Calculated properties

compound & system & theory & remark & activation energy for molecular desorption from the Arrhenius equation at 250 °C [eV] & base-10 logarithm of the rate constant for desorption of the intact molecule in s⁻¹ at 150 °C & base-10 logarithm of the rate constant for desorption of the intact molecule in s⁻¹ at 250 °C & base-10 logarithm of the rate constant for desorption of the intact molecule in s⁻¹ at 350 °C & base-10 logarithm of the rate constant for desorption of the intact molecule in s⁻¹ at 450 °C \\
\hline
amorphous SiO2 with 4.1 OH per nm² & SiH4 adsorbed, 1.45 nm² cell & transition-state theory on ωB97M-V//r²SCAN+rVV10 & not checked against measurements; one patch of a glass that a learned potential made; the slab has a lower form & 0.26 & 11.1 & 11.7 & 12.0 & 12.3 \\